| Formula | Space group | Functional | Remark | Result |
|---|---|---|---|---|
| FLaS₂Sr | P4/nmm, No. 129 | r²SCAN | doubtful | directionally averaged hole effective mass (harmonic mean) 1.493 m₀ |
| Pb₃S₃SeZn | P3m1, No. 156 | mTASK | - | directionally averaged hole effective mass (harmonic mean) 0.803 m₀ |
| AsF₂O₆PTi | P3m1, No. 156 | r²SCAN+D3(BJ) | doubtful | directionally averaged hole effective mass (harmonic mean) 2.009 m₀ |
| BaAcGaO4 | I4mm | r²SCAN+D3(BJ) | - | directionally averaged hole effective mass (harmonic mean) 1.264 m₀ |
| CsLiCdSe2 | I-4m2 | PBEsol+D3(BJ) | - | directionally averaged hole effective mass (harmonic mean) 0.430 m₀ |
| Al₂KRbS₄ | Pm, No. 6 | LDA | doubtful | directionally averaged hole effective mass (harmonic mean) 2.138 m₀ |
| RbLi2AsBr6 | R-3 | GAM | - | directionally averaged hole effective mass (harmonic mean) 2.346 m₀ |
| GeMoSi | P3₂12, No. 153 | LAK | doubtful: the gap is so narrow that the bands may be inverted | directionally averaged hole effective mass (harmonic mean) 0.534 m₀ |
| HgGa2S2Se2 | C2 | r²SCAN | - | directionally averaged hole effective mass (harmonic mean) 0.360 m₀ |
| LiSrP | P4/nmm | LDA | - | directionally averaged hole effective mass (harmonic mean) 0.264 m₀; arithmetic mean of the Voigt and Reuss shear moduli 36.74 GPa; Young's modulus (Voigt–Reuss–Hill average) 89.58 GPa; elastic stiffness coefficient c11 111.5 GPa; elastic stiffness coefficient c12 21.04 GPa |
| CdK₂O₄Zr | I4̄, No. 82 | vdW-DF3-opt2 | doubtful | directionally averaged hole effective mass (harmonic mean) 3.000 m₀ |
| CaNaP | P4/nmm, No. 129 | PBEsol+SOC | doubtful | directionally averaged hole effective mass (harmonic mean) 3.313 m₀ |
| Pb₄Se₃Te₃Zn₂ | Cm, No. 8 | GGA-PBEsol | - | directionally averaged hole effective mass (harmonic mean) 0.276 m₀ |
| Na2InAsIBr5 | P1 | GGA-PBEsol | - | directionally averaged hole effective mass (harmonic mean) 0.247 m₀; arithmetic mean of the Voigt and Reuss shear moduli 6.27 GPa; Young's modulus (Voigt–Reuss–Hill average) 16.86 GPa; VRH Poisson's ratio 0.344; longitudinal sound velocity vl (polycrystalline) 2.584 km s⁻¹ |
| BiRbSeTe | R3m, No. 160 | GGA-PBEsol | doubtful | directionally averaged hole effective mass (harmonic mean) 1.096 m₀ |
| B₃InN₄ | P4̄3m, No. 215 | r²SCAN | doubtful | directionally averaged hole effective mass (harmonic mean) 0.914 m₀ |